compound & space group & system & method & remark & result & lab value \\
\hline
MnSe & P63/mmc & at 4 GPa & revPBE & not the ground state & density of states N(E) averaged over approximately EF ± 0.2 eV 0.572 states/eV per atom; Fermi-surface average of vF 4.276 10⁵ m/s; spin polarisation of the electronic states near the Fermi level 13.96 %; largest on-site spin moment 3.940 μB & - \\
TiPdAgAl & F-43m & on the lattice of TiPdAgGa & SCAN & - & density of states N(E) averaged over approximately EF ± 0.2 eV 0.493 states/eV per atom; Fermi-surface average of vF 2.525 10⁵ m/s & - \\
SnCdCa & P-62m & - & r²SCAN+D3(BJ) & - & density of states N(E) averaged over approximately EF ± 0.2 eV 0.094 states/eV per atom & - \\
CoSnPF & P4/mmm & - & DFT-PBE & - & density of states N(E) averaged over approximately EF ± 0.2 eV 0.638 states/eV per atom; Fermi-surface average of vF 3.859 10⁵ m/s; spin polarisation of the electronic states near the Fermi level -75.25 %; Voigt–Reuss–Hill shear modulus 28.77 GPa; polycrystalline Young's modulus (Hill) 74.50 GPa; elastic stiffness c11 76.79 GPa & - \\
Ga4Sb3Bi & P-43m & - & DFT-PBE & - & density of states N(E) averaged over approximately EF ± 0.2 eV 0.020 states/eV per atom; energy per atom referenced to the P-4m2 structure -4.54 meV/atom & - \\
bcc iron & Im-3m & (001)-plane biaxial strain: +3% & DFT-PBE & - & density of states N(E) averaged over approximately EF ± 0.2 eV 1.038 states/eV per atom; Fermi-surface average of vF 3.562 10⁵ m/s; largest on-site spin moment 2.376 μB; energy difference ΔE with respect to the unstrained lattice 15.56 meV/atom & unstrained Fe (α, Im-3m): ordered moment 2.175 μB (for Fe, 300 K, spin moment) \\
CsCl-type AlIr & - & at 2.5 GPa & AM05 & - & density of states N(E) averaged over approximately EF ± 0.2 eV 0.260 states/eV per atom; Fermi-surface average of vF 4.664 10⁵ m/s & - \\
NiPtZr2Si4 & Pm & (001)-plane biaxial strain: +1% & DFT-PBE & - & density of states N(E) averaged over approximately EF ± 0.2 eV 0.307 states/eV per atom; energy difference ΔE with respect to the unstrained lattice 2.063 meV/atom; avg. in-plane stress (+ = tension) 2.151 GPa & - \\
TaVO4 & Cmmm & - & BLYP & - & density of states N(E) averaged over approximately EF ± 0.2 eV 0.504 states/eV per atom; spin polarisation of the electronic states near the Fermi level 94.04 %; largest on-site spin moment 1.743 μB & - \\
PdNi & R-3m & cell parameters taken from NiCu & DFT (r2SCAN) & - & density of states N(E) averaged over approximately EF ± 0.2 eV 0.783 states/eV per atom; Fermi-surface average of vF 4.573 10⁵ m/s; spin polarisation of the electronic states near the Fermi level -59.56 %; largest on-site spin moment 0.810 μB & - \\
Nb2HfN3 & I4/mmm & (110)-plane biaxial strain: +1% & DFT-PBEsol & - & density of states N(E) averaged over approximately EF ± 0.2 eV 0.416 states/eV per atom; energy difference ΔE with respect to the unstrained lattice 4.194 meV/atom; avg. in-plane stress (+ = tension) 6.350 GPa & - \\
antiperovskite GaNi3N & - & cell parameters taken from Mn3GaN & DFT (r2SCAN) & - & density of states N(E) averaged over approximately EF ± 0.2 eV 0.316 states/eV per atom; largest on-site spin moment 0.000 μB & - \\
Re2AlB2 & Cmmm & - & DFT-PBEsol & - & density of states N(E) averaged over approximately EF ± 0.2 eV 0.307 states/eV per atom; Voigt–Reuss–Hill shear modulus 134.0 GPa; polycrystalline Young's modulus (Hill) 349.7 GPa; polycrystalline Poisson's ratio ν (Hill average) 0.305; isotropic aggregate VP 5.992 km/s; S-wave velocity of the polycrystalline material 3.175 km/s & - \\
Ru3SiGe4 & P3m1 & (0001)-plane biaxial strain: -2.25% & DFT (r2SCAN) & - & density of states N(E) averaged over approximately EF ± 0.2 eV 0.686 states/eV per atom; energy difference ΔE with respect to the unstrained lattice 9.384 meV/atom; avg. in-plane stress (+ = tension) -3.552 GPa & - \\
SnSi3C4 & R3m & - & DFT (LDA) & - & density of states N(E) averaged over approximately EF ± 0.2 eV 0.181 states/eV per atom & - \\
TaHfC2 & P4/mmm & - & DFT (r2SCAN) & - & density of states N(E) averaged over approximately EF ± 0.2 eV 0.250 states/eV per atom; Fermi-surface average of vF 8.582 10⁵ m/s & - \\